PBEsol+DMFT gives a Co-on-Ge substitution in rhombohedral GeSb2Te4 [R3m, rhombohedral] (1 out of 4) a largest lasting moment of a d shell in the paramagnet of 1.506 μB and a largest instantaneous moment of a d shell of 1.765 μB. PBEsol+DMFT gives the (10-10) surface of Y2MnGa3 [P63/mmc] (4.8 Å film) a largest lasting moment of a d shell in the paramagnet of 3.379 μB and a largest instantaneous moment of a d shell of 3.560 μB. PBEsol+DMFT gives orthorhombic La2Cu2O5 [Pbam, orthorhombic] a largest lasting moment of a d shell in the paramagnet of 0.778 μB and a largest instantaneous moment of a d shell of 0.920 μB. PBEsol+DMFT gives Cr3Ge [Pm-3n] a largest lasting moment of a d shell in the paramagnet of 0.159 μB and a largest instantaneous moment of a d shell of 1.951 μB.